Calculated properties

Formula & Symmetry & Case & Method & Calculated band gap [eV] \\
\hline
tetragonal YPtAuAg & I-4m2, No. 119 & -0.5% [001] uniaxial strain & HSE06 hybrid DFT & 0.00 \\